{"formula": "CH3CH2OH adsorbed on PF3-precovered Ru(0001) with 2.9 PF3 per nm²", "case": "1.02 nm² cell", "xc": "RPBE//rev-vdW-DF2", "remark": "the same calculation in rev-vdW-DF2 missed its lab check on clean surfaces", "adsorption energy (negative if bound) [eV]": -0.03, "change in adsorption energy from the clean surface (positive if weaker) [eV]": 0.00}